When Ta3Mo3CN5 (space group P2) is calculated with HSE06, the theoretical bandgap energy is 0.00 eV.
When a Hf4C2AsSe(11-20) slab (space group P-6m2) (d_slab = 5.1 Å) is calculated with r²SCAN, the surface energy γ is 2.25 J/m².
When Zr2WTi2C5 (space group R3m) is calculated with r²SCAN, the a-axis lattice constant is 3.173 Å and the length of lattice vector c is 38.86 Å.
We ran HISS on a NiTi2O5(001) slab (space group Cmcm) (d_slab = 4.9 Å) and found that its max. atomic spin moment ms is 1.758 Bohr magnetons.